DFT results

formula & space group & system & method & remark & result \\
\hline
PtCu3 & Pm-3m & +2% biaxial strain in the (110) plane, other dimensions held & r2SCAN & - & density of states within about 0.2 eV of the Fermi energy 0.415 states/eV per atom; E(ε) − E(0) 12.40 meV/atom; average in-plane stress (σ$_{xx}$ + σ$_{yy}$)/2 (tensile > 0) 7.574 GPa \\
ReGe & P2$_{1}$3 & - & PBEsol & - & density of states within about 0.2 eV of the Fermi energy 0.711 states/eV per atom \\
Fe$_{3}$Co & Cmmm & - & PBEsol & - & formation enthalpy 0.0 eV/atom \\
TiW$_{3}$S$_{4}$Se$_{4}$ & P3m1 & - & r²SCAN+D3(BJ) & - & a-axis length 3.267 Å; c lattice constant 25.32 Å; D$_{calc}$ 7.402 g cm⁻³; average nearest-neighbour interatomic distance 2.451 Å \\
U$_{2}$Mn & P6/mmm & - & MS1 & - & magnetic moment 0.6 Bohr magnetons per atom \\
SrPbMo$_{2}$O$_{8}$ & I$\bar{4}$ & +1.6% [001] uniaxial strain, lateral dimensions fixed & RS-DDH & - & calculated energy gap 5.1 eV \\
ScNb$_{4}$Fe$_{5}$ & P4/mmm & - & WC & - & magnetic moment 0.3 Bohr magnetons per atom \\
K$_{2}$HgSiSe$_{4}$ & I$\bar{4}$2m & - & HSE06 & - & calculated E$_{g}$^dir 2.960 eV; arithmetic mean of the Voigt and Reuss shear moduli 10.61 GPa; E$_{VRH}$ 27.41 GPa; elastic stiffness coefficient c$_{11}$ 35.70 GPa; elastic stiffness coefficient c$_{12}$ 13.25 GPa; elastic stiffness coefficient c$_{13}$ 7.92 GPa \\
L12 AgCu$_{3}$ & Pm$\bar{3}$m & in the unit cell of PdCu$_{3}$ & HSE06 & - & calculated energy gap 0.0 eV \\
NbW2Mo4 & C2/m & at 16 GPa & r2SCAN & - & longest Mo–X distance (X = first-shell neighbor) 2.739 Å; volume change -5.164 % \\
CsErO$_{2}$ & R$\bar{3}$m & - & OFR2 & - & magnetic moment 0.8 Bohr magnetons per atom \\
xenon & P6$_{3}$/mmc & - & rVV10 & - & hole conductivity effective mass (directional harmonic mean) 1.256 m_0; arithmetic mean of the Voigt and Reuss shear moduli 3.09 GPa; E$_{VRH}$ 7.92 GPa; elastic stiffness coefficient c$_{11}$ 10.31 GPa; elastic stiffness coefficient c$_{12}$ 4.55 GPa \\
Ca3Ga2O6 & I4/mmm & +2% uniaxial strain along [100], other dimensions held & r2SCAN & - & calculated energy gap 2.1 eV \\
TiMnRh$_{2}$ & Pmmm & - & PBEsol+DMFT & - & maximum PM-phase persistent d-shell moment 3.580 Bohr magnetons; largest instantaneous d-shell moment m$_{inst}$ 3.744 Bohr magnetons \\
ScMn$_{2}$Al$_{5}$ & I4/mmm & - & PET-OMat-S (machine-learned potential) & - & cell volume per atom 15 Å³ per atom \\
KAuSe2O8 & P-1 & on the lattice of KAuS2O8 & HSE06 & - & calculated energy gap 3.6 eV \\
h-ZrRuP & P-62m & +1% biaxial strain in the (11-20) plane & PBEsol & doubtful: the average over energy may be far from the value at the Fermi level itself, and can even change the other way & density of states within about 0.2 eV of the Fermi energy 0.636 states/eV per atom \\
Cd$_{2}$In$_{3}$MnS$_{8}$ & R$\bar{3}$m & - & PBEsol & - & formation enthalpy -0.6 eV/atom \\
Mn$_{4}$BC & P4/mbm & - & HSE06 & - & calculated energy gap 0.0 eV \\
Au$_{6}$In$_{2}$Bi & C2/m & - & PBEsol & without LO-TO splitting & top zone-centre optical mode 138 cm^-1 \\
TaPtTe$_{5}$ & Cmcm & -1.5% (010) biaxial strain & r²SCAN+D3(BJ) & - & a-axis length 3.687 Å; length of lattice vector b 13.62 Å; c lattice constant 15.27 Å; D$_{calc}$ 8.782 g cm⁻³; average nearest-neighbour interatomic distance 2.701 Å; minimum first-shell distance around Ta 2.822 Å \\
CdCl2-type cobalt chloride & - & - & M08-SO & - & magnetic moment 1.0 Bohr magnetons per atom \\
Cr$_{2}$Ti$_{3}$Hf$_{2}$N$_{7}$ & R3m & - & LDA & doubtful: it includes the strain energy of another functional's geometry & formation enthalpy -1.7 eV/atom \\
La$_{4}$Ni$_{3}$PtO$_{10}$ & P$\bar{1}$ & - & HSE06 & - & calculated energy gap 2.8 eV \\
Ti3SnO8 & P2 & -0.75% uniaxial strain along [100] & PBEsol & - & calculated energy gap 2.4 eV \\
MgCu$_{2}$SiSe$_{4}$ & Pmn2$_{1}$ & +4.5% (010) biaxial strain & HSE06 & - & calculated energy gap 1.8 eV \\
Zr$_{2}$Ti$_{2}$C$_{3}$N & R$\bar{3}$m & - & PBEsol & - & formation enthalpy -1.1 eV/atom \\
Ga$_{7}$AlTe$_{2}$Se$_{6}$ & P3m1 & - & r²SCAN+D3(BJ) & - & hole conductivity effective mass (directional harmonic mean) 0.340 m_0 \\
Pd$_{5}$Li & Cmmm & - & PBEsol & - & density of states within about 0.2 eV of the Fermi energy 1.134 states/eV per atom \\
Sc$_{2}$Pd$_{2}$Sn & P4/mbm & - & PBEsol & - & softest optical mode frequency at q = 0 (negative if unstable) 74.80 cm^-1 \\
MgCdZn$_{2}$O$_{4}$ & Pm & -1% (010) biaxial strain & HSE06@PBE & - & calculated E$_{g}$^dir 2.462 eV \\
NpCuSbO & P4/nmm & - & MACE-MPA-0 (machine-learned potential) & - & bulk elastic modulus 83 GPa \\